DFT results

hydrogen-occupied oxygen vacancy (one H) in a-In-Ga-Sn-O, metal atomic ratio In:Ga:Sn = 4:1:1, Fermi level at the conduction band minimum, against ½O2 and ½H2 by DD-PBE0 (remark: a learned potential made the glass; not checked against measurements) -> formation energy spread (1σ) over sites at charge +1 0.37 eV
interstitial O in a non-crystalline In-Ga-Zn mixed oxide (In:Ga:Zn = 1:4:1 by moles of metal), Fermi level at the conduction band minimum, against ½O2 by HISS (remark: a learned potential made the glass; not checked against measurements, and a related check on crystals missed) -> formation energy spread (1σ) over sites at charge -2 0.41 eV
oxygen vacancy in amorphous Ga2O3, Fermi level at the conduction band minimum, against ½O2 by DD-PBE0 (remark: a learned potential made the glass; not checked against measurements) -> formation energy spread (1σ) over sites at charge +2 0.67 eV
substitutional H on an O site in amorphous indium tin oxide (In/Sn = 9/1), Fermi level at the conduction band minimum, against ½O2 and ½H2 by HSE06 (relaxed in HSE06) (remark: a learned potential made the glass; not checked against measurements; some of its traps are shallow in r2SCAN, and may ionise in a larger cell) -> formation energy spread (1σ) over sites at charge +1 0.52 eV
O vacancy in amorphous In-Ga-Sn-Zn oxide (In:Ga:Sn:Zn = 2:1:1:2), Fermi level at the conduction band minimum, against ½O2 by HSE06 (relaxed in HSE06) (remark: a learned potential made the glass; not checked against measurements; some of its traps are shallow in r2SCAN, and may ionise in a larger cell) -> formation energy spread (1σ) over sites at charge 0 0.44 eV
interstitial O in amorphous In-Ga oxide (In:Ga = 1:5), Fermi level at the conduction band minimum, against ½O2 by HISS (remark: a learned potential made the glass; not checked against measurements, and a related check on crystals missed) -> formation energy spread (1σ) over sites at charge 0 0.13 eV, formation energy spread (1σ) over sites at charge -2 0.42 eV
missing oxygen atom in amorphous In-Sn oxide with an In-to-Sn atomic ratio of 5:1, Fermi level at the conduction band minimum, against ½O2 by DFT-r2SCAN (remark: a learned potential made the glass; not checked against measurements) -> formation energy spread (1σ) over sites at charge +2 0.66 eV
chlorine interstitial in a-In2O3, Fermi level at the conduction band minimum, against ½Cl2 by DFT-HSE06 (remark: a learned potential made the glass; not checked against measurements) -> formation energy spread (1σ) over sites at charge -1 0.37 eV
N on O's site in amorphous Ga-Zn oxide (Ga:Zn = 1:1), Fermi level at the conduction band minimum, against ½N2 and ½O2 by DD-PBE0 (remark: a learned potential made the glass; not checked against measurements, and a related check on crystals missed) -> formation energy spread (1σ) over sites at charge +1 0.42 eV, formation energy spread (1σ) over sites at charge -1 0.28 eV
missing oxygen atom in amorphous In-Nb oxide with an In-to-Nb atomic ratio of 5:1, Fermi level at the conduction band minimum, against ½O2 by DD-PBE0 (remark: a learned potential made the glass; not checked against measurements; single trapped electrons weren't searched, and may be lower in hybrids) -> formation energy spread (1σ) over sites at charge +2 0.42 eV
substitutional H on an O site in amorphous indium lanthanum oxide (In/La = 5/1), Fermi level at the conduction band minimum, against ½O2 and ½H2 by DFT-r2SCAN (remark: a learned potential made the glass; not checked against measurements) -> formation energy spread (1σ) over sites at charge +1 0.27 eV